First-principles data

orthorhombic Sr4TlSn3 (space group Pmm2, no. 25) by r²SCAN → avg. Im ε_inter for λ from 800 to 2500 nm 8.4
monoclinic ZrTa5Ru6 (space group P2/m, no. 10) by r²SCAN → avg. Im ε_inter for λ from 800 to 2500 nm 34
orthorhombic CaMg2Ga6 (space group Immm, no. 71) by r²SCAN → avg. Im ε_inter for λ from 800 to 2500 nm 20
Ca2GaSi2 (space group C2/m) by r²SCAN → avg. Im ε_inter for λ from 800 to 2500 nm 18
tetragonal La2FeAgC (space group P4/mmm, no. 123) by r²SCAN → avg. Im ε_inter for λ from 800 to 2500 nm 27
Ta3Pd7Au2 (space group I4/mmm) by r²SCAN → avg. Im ε_inter for λ from 800 to 2500 nm 18
tetragonal BaIrAgGa2 (space group P4/mmm, no. 123) by r²SCAN → avg. Im ε_inter for λ from 800 to 2500 nm 2.8
monoclinic W2Mo5 (space group C2/m, no. 12) by r²SCAN → avg. Im ε_inter for λ from 800 to 2500 nm 20